Calculated properties

Bi adatom on freestanding monolayer 1T-PtSe2 / rev-vdW-DF2 (remark: depends on the cell's size; not checked against measurements) / neutral defect formation energy relative to bulk Bi 1.43 eV
an adatom of Pt on free-standing monolayer 2H-MoSe2 / r2SCAN+rVV10 (remark: not checked against measurements) / formation energy of the neutral defect relative to bulk fcc Pt 3.12 eV
ruthenium atom replacing molybdenum in a free-standing 2H-MoTe2 monolayer / r2SCAN+rVV10 (remark: not checked against measurements) / neutral defect formation energy referenced to hcp Ru and bcc Mo 1.16 eV
H interstitial inside the layer of free-standing monolayer 2H-WSe2 / r2SCAN+rVV10 (remark: not checked against measurements) / E_form (neutral, from H2 gas) 1.38 eV
S interstitial inside the layer of free-standing monolayer 2H-MoS2 / hybrid DFT (HSE06) (remark: the same atoms are lower as another defect; not checked against measurements) / charge-neutral formation energy, α-S reference 6.61 eV / neutral defect formation energy (Mo-rich) 8.07 eV / neutral defect formation energy (S-rich) 6.61 eV
Mn_W-V_S defect pair in a free-standing 2H-WS2 monolayer / r2SCAN+rVV10 (remark: a lower bound, as the guest's own compounds aren't counted; not checked against measurements) / formation energy of the neutral defect (W-rich, Mn from α-Mn) 2.69 eV / formation energy of the neutral defect (S-rich, Mn from α-Mn) 1.42 eV
an adatom of F on free-standing monolayer 1T-HfS2 / rev-vdW-DF2 (remark: depends on the cell's size; not checked against measurements) / E_form (neutral, from F2 gas) -1.81 eV
Pd substituting for S in free-standing monolayer 1T-SnS2 / hybrid DFT (HSE06) (remark: a hybrid suits the metal reservoir poorly; a lower bound, as the guest's own compounds aren't counted; not checked against measurements) / defect formation energy in the neutral charge state, Sn-rich limit, bulk fcc Pd as the Pd reservoir 0.76 eV / defect formation energy in the neutral charge state, S-rich limit, bulk fcc Pd as the Pd reservoir 1.44 eV
Se vacancy (V_Se) in a free-standing puckered GeSe monolayer / hybrid DFT (HSE06) (remark: not checked against measurements) / neutral defect formation energy relative to bulk Se 1.98 eV / neutral defect formation energy (Ge-rich) 1.62 eV / neutral defect formation energy (Se-rich) 1.98 eV
Pd adsorbed on free-standing single-layer h-BN / hybrid DFT (HSE06) (remark: a hybrid suits the metal reservoir poorly; not checked against measurements) / formation energy of the neutral defect relative to bulk fcc Pd 2.30 eV